Computed values

Br$_{6}$Cu$_{2}$Te in R$\bar{3}$, rhombohedral, -2.4% uniaxial strain along [1-100]
functional: r2SCAN meta-GGA
theoretical minimum direct band gap: 1.584 eV

C$_{2}$Ge$_{5}$Sn in Cmm2, orthorhombic, at 8 GPa
functional: r2SCAN meta-GGA
remark: doubtful: the cell's symmetry or starting geometry may have kept it from a lower structure
density of states within about 0.2 eV of the Fermi energy: 0.201 states/eV per atom

MoTi$_{5}$ in Cmmm, orthorhombic
functional: BEEF-vdW
cell volume per atom: 16.9 A^3/atom

CdSTe$_{2}$Zn$_{2}$ in I$\bar{4}$m2, tetragonal, -1.5% uniaxial strain along [001]
functional: GGA-PBEsol
remark: without LO-TO splitting
highest phonon wavenumber at q = 0 (without LO–TO splitting): 253 cm-1